Formula, Space group, Theory, Local orbital moment on Fe with [0.07 0 1] as the spin quantisation axis [μ_B], Fe orbital moment for magnetization along [2 0 −1] [μ_B]
monoclinic La3Fe2Al3, "C2/m, monoclinic", r²SCAN + SOC, 0.051, 0.042